DFT results

At the DD-PBE0 on HSE06 geometries level, platinum on the zirconium site in m-ZrO2 (charge +1, spin 1/2, about C1 symmetry, nucleus: O with 1 Pt at 1.96 Å and 2 Zr at 2.06 to 2.18 Å, 2.71 Å from the atom with the most spin) shows a ¹⁷O isotropic hyperfine coupling constant of -2.51 MHz, a uniaxial hyperfine constant b of the oxygen-17 nucleus (A∥ = a + 2b) of -4.43 MHz, an eQV_zz/h at the ¹⁷O nucleus of -7.79 MHz and a spin density integrated over the atom's Voronoi cell of 0.024 electrons.